Calculated properties

| compound | space group | case | functional | remark | mean transverse strain [%] |
|---|---|---|---|---|---|
| ordered SnTiS0.5Se3.5 | #156 | uniaxial strain ∥ [11-20]: +0.8% | rev-vdW-DF2 | - | -0.222 |
| ordered EuS0.5Te0.5 | #123 | uniaxial strain ∥ [001]: -2% | DFT-PBE | - | 0.139 |
| GeHfO4 | #11 | uniaxial strain ∥ [100]: +1.5% | DFT-PBEsol | doubtful: the cell may not be fully relaxed | 0.077 |
| Fe2Se3O9 | #176 | uniaxial strain ∥ [0001]: -1.5% | DFT-r2SCAN | not the ground state | 0.318 |